Simulation summary

We ran r2SCAN+rVV10 and r2SCAN on AlPSe$_3$S (#1) (remark: signs depend on the cell's orientation) and found that its piezoelectric stress constant (e$_{11}$) is 0.06 C/m2, its piezoelectric stress constant (e$_{12}$) is 0.05 C/m2, its piezoelectric stress constant (e$_{13}$) is 0.02 C/m2, its piezoelectric stress constant (e$_{14}$) is -0.02 C/m2, its piezoelectric stress constant (e$_{15}$) is 0.04 C/m2 and its piezoelectric stress constant (e$_{16}$) is 0.02 C/m2.
When CdZn$_4$Se$_5$ (#156) is calculated with DFT-r2SCAN (remark: signs depend on the cell's orientation), the piezoelectric stress constant (e$_{15}$) is -0.07 C/m2, the piezoelectric stress constant (e$_{22}$) is 0.07 C/m2, the piezoelectric stress constant (e$_{31}$) is -0.08 C/m2 and the piezoelectric stress constant (e$_{33}$) is 0.04 C/m2.